Computed values

With r2SCAN, we obtain for PdRuLiSi (F-43m) a dNN(Li–Pd) of 2.51 angstrom, a dNN(Li–Ru) of 2.51 angstrom and a dNN(Ru–Si) of 2.51 angstrom. Calculations on InAlSn2 (P4/mmm) with r2SCAN yield a dNN(Al–Sn) of 3.03 angstrom and an In–In nearest-neighbor distance of 3.39 angstrom. With r2SCAN, we obtain for Au3Si (Pmmn) a dNN(Au–Si) of 2.51 angstrom. With r2SCAN+rVV10, we obtain for C11H13Cl2N3OPt (P-1) a dNN(Pt–Cl) of 2.30 angstrom. With r2SCAN, we obtain for PaTmCa2O6 (R3) a dNN(Pa–O) of 2.17 angstrom, a dNN(Tm–O) of 2.20 angstrom and a dNN(Ca–O) of 2.33 angstrom. Calculations on Ga5Mn2 (P4/mbm) with r2SCAN yield a dNN(Mn–Ga) of 2.60 angstrom. With r2SCAN+rVV10, we obtain for C12H8Cl2CoN4S2 (P-1) a dNN(C–H) of 1.08 angstrom, a dNN(C–N) of 1.17 angstrom, a C–C nearest-neighbor distance of 1.38 angstrom, a dNN(C–S) of 1.62 angstrom, a dNN(C–Cl) of 1.72 angstrom and a dNN(Co–N) of 1.88 angstrom. With r2SCAN, we obtain for TiRh2P12 (C2/c) a P–P nearest-neighbor distance of 2.18 angstrom, a dNN(Rh–P) of 2.35 angstrom and a dNN(Ti–P) of 2.59 angstrom. Calculations on Mg6La2Ge3 (P-62m) with r2SCAN yield a dNN(Mg–Ge) of 2.65 angstrom and a dNN(La–Ge) of 3.36 angstrom. With r2SCAN, we obtain for CuRuMg4La2 (Amm2) a dNN(La–Ru) of 2.38 angstrom, a dNN(Mg–Cu) of 2.73 angstrom and a dNN(La–Cu) of 2.93 angstrom. With r2SCAN+rVV10, we obtain for RaFr6Cl8 (Fm-3m) a dNN(Ra–Cl) of 3.13 angstrom and a dNN(Fr–Cl) of 3.53 angstrom. With r2SCAN+U, we obtain for SrIn2CrF8 (P-1) a dNN(Cr–F) of 1.94 angstrom, a dNN(In–F) of 2.12 angstrom and a dNN(Sr–F) of 2.41 angstrom. Calculations on Au5TiMg4 (Pmmm) with r2SCAN yield a dNN(Mg–Au) of 2.80 angstrom and a dNN(Ti–Au) of 2.81 angstrom. With r2SCAN+U, we obtain for SrMn6O11 (Cmc21) a dNN(Mn–O) of 1.88 angstrom and a dNN(Sr–O) of 2.68 angstrom. Calculations on PtMn2S6 (C2/m) with r2SCAN+rVV10 yield a dNN(Mn–S) of 2.34 angstrom and a dNN(Pt–S) of 2.37 angstrom. Calculations on Cr5Ga (Cmmm) with r2SCAN yield a Cr–Cr nearest-neighbor distance of 2.57 angstrom and a dNN(Cr–Ga) of 2.59 angstrom. Calculations on PbTl3Sr4 (I4/mmm) with r2SCAN yield a dNN(Sr–Tl) of 3.51 angstrom and a dNN(Sr–Pb) of 3.54 angstrom. Calculations on ZnCrTiP3O12 (R3c) with r2SCAN+U yield a dNN(P–O) of 1.50 angstrom, a dNN(Ti–O) of 1.87 angstrom, a dNN(Cr–O) of 1.92 angstrom and a dNN(Zn–O) of 2.13 angstrom. With r2SCAN, we obtain for SnRh2Sc (P4/mmm) a dNN(Rh–Sn) of 2.79 angstrom and a dNN(Sc–Rh) of 2.79 angstrom. Calculations on Ga4Co5Nb (P4/mmm) with r2SCAN yield a dNN(Co–Ga) of 2.47 angstrom and a dNN(Nb–Co) of 2.66 angstrom. With r2SCAN, we obtain for Pd3Mg2Sc (P4/mmm) a dNN(Mg–Pd) of 2.75 angstrom and a dNN(Sc–Pd) of 2.80 angstrom. Calculations on HoTbPm2N4 (P2/m) with r2SCAN yield a dNN(Ho–N) of 2.46 angstrom, a dNN(Tb–N) of 2.47 angstrom and a dNN(Pm–N) of 2.52 angstrom. With r2SCAN, we obtain for SnZnSi2O6 (C2/c) a dNN(Si–O) of 1.61 angstrom, a dNN(Zn–O) of 1.92 angstrom and a dNN(Sn–O) of 2.15 angstrom. Calculations on HgY2O4 (C2/m) with r2SCAN yield a dNN(Hg–O) of 1.99 angstrom and a dNN(Y–O) of 2.21 angstrom.